{"formula": "RhNi4Cu4", "sg": "I4/mmm", "case": "(100) surface, 7.6 Å film", "xc": "WC", "net magnetic moment [μB per atom]": 0.31}
{"formula": "Fe₃Ni(0001) slab", "sg": "R3̄m", "case": "film thickness 6.5 Å", "xc": "r2SCAN+rVV10", "net magnetic moment [μB per atom]": 2.37}
{"formula": "CrO₅P", "sg": "P4/n", "case": "isolated sheet, 2 ML", "xc": "DFT (LDA)", "net magnetic moment [μB per atom]": 0.14}
{"formula": "Rh₃Sn₄", "case": "(100)-cut slab, ~12 Å thick, outermost Rh replaced by Co", "xc": "DFT-PBEsol", "net magnetic moment [μB per atom]": 0.10}
{"formula": "TaRuCoGa", "sg": "F-43m", "case": "(110) surface, 4.3 Å film", "xc": "DFT-PBEsol", "net magnetic moment [μB per atom]": 0.00}
{"formula": "AsCaHMn(100) slab", "sg": "P4/nmm", "case": "film thickness 7.6 Å", "xc": "DFT-PBEsol", "net magnetic moment [μB per atom]": 0.56}
{"formula": "B₆C₃La₂Pu", "sg": "R3̄m", "xc": "SOGGA", "remark": "not the ground state", "net magnetic moment [μB per atom]": 0.39}
{"formula": "Co₄InO₈", "sg": "F4̄3m", "xc": "HSE12", "net magnetic moment [μB per atom]": 0.08}
{"formula": "Mg₃NiO₄", "sg": "Cmmm", "xc": "DFT (LDA)", "net magnetic moment [μB per atom]": 0.25}
{"formula": "Sr4IrO6", "sg": "R-3c", "xc": "DFT-HSE06", "net magnetic moment [μB per atom]": 0.09}
{"formula": "Te₄VZr", "sg": "P2/m", "xc": "r2SCAN+D3(BJ)", "net magnetic moment [μB per atom]": 0.24}
{"formula": "chromium dinitride(112̄0) slab", "sg": "P6̄m2", "case": "film thickness 9.4 Å", "xc": "TM", "remark": "doubtful", "net magnetic moment [μB per atom]": 0.19}
{"formula": "Ti3FeCoZn", "sg": "I4/mmm", "xc": "DFT-PBEsol", "net magnetic moment [μB per atom]": 0.14}
{"formula": "Al₂OTi₆", "case": "(0001)-cut slab, ≈9-Å-thick layer with the outermost Ti substituted by Zr, indices in the ordered crystal's lattice basis", "xc": "DFT-PBEsol", "remark": "doubtful", "net magnetic moment [μB per atom]": 0.19}
{"formula": "HfS₆VZr", "sg": "R3", "xc": "rVV10", "net magnetic moment [μB per atom]": 0.11}
{"formula": "CoGaMo₄S₃Se₅", "sg": "Cm", "xc": "DFT-HSE06", "net magnetic moment [μB per atom]": 0.14}
{"formula": "FeIrPt6", "sg": "I4/mmm", "xc": "PBEsol+SOC", "net magnetic moment [μB per atom]": 0.54}
{"formula": "BaCrO₄Sr(010) slab", "sg": "P2₁/m", "case": "film thickness 8.7 Å", "xc": "DFT-HSE06", "net magnetic moment [μB per atom]": 0.29}
{"formula": "MnPtFe10", "sg": "P1", "xc": "DFT (LDA)", "net magnetic moment [μB per atom]": 0.00}
{"formula": "Mo2Ru3Ni", "sg": "P-6m2", "case": "(11-20) surface, 8.2 Å film", "xc": "DFT-PBEsol", "net magnetic moment [μB per atom]": 0.05}
{"formula": "NbMn2S6", "sg": "C2/m", "case": "sheet, 1 layer", "xc": "HSE06+D3(BJ)", "remark": "doubtful: the cells may be in different spin or electronic states, so their differences needn't come from the stated change", "net magnetic moment [μB per atom]": 0.71}
{"formula": "Ag₃Ti₂", "sg": "I4/mmm", "xc": "DFT-PBEsol", "net magnetic moment [μB per atom]": 0.26}
{"formula": "CoFe₂Ni₃", "sg": "Cmmm", "xc": "DFT-PBEsol", "net magnetic moment [μB per atom]": 1.48}
{"formula": "Pd₅V(010) slab", "sg": "Cmmm", "case": "film thickness 5.7 Å", "xc": "PBEsol+SOC", "net magnetic moment [μB per atom]": 0.10}